Crystal & Case & Functional & Remark & Difference in gas-referenced transition-state energy between the covered and clean surfaces (covered − clean) [eV] \\
\hline
the reaction CH3CH2OH* → CH3CHOH* + H* on Ir(111) precovered with 2.9 CH2CHCH2 per nm² & 1.03 nm² cell & rev-vdW-DF2 & this method missed its lab check on clean surfaces' barriers; it binds differently on the clean surface & 0.39 \\
the reaction Sc(Me-amd)Cp2* → ScCp2* + Me-amd* on Al/Sc-terminated Al3Sc(111) precovered with 10.3 Sc per nm² & 2.03 nm² cell, Me-amd: N,N'-dimethylacetamidinate & r2SCAN+rVV10//rev-vdW-DF2 & the same calculation in rev-vdW-DF2 missed its lab check on clean surfaces' barriers; the barrier may be far too high, as the path may not begin at the reactant's lowest pose; it binds differently on the clean surface; the clean surface's value is doubtful & -2.24 \\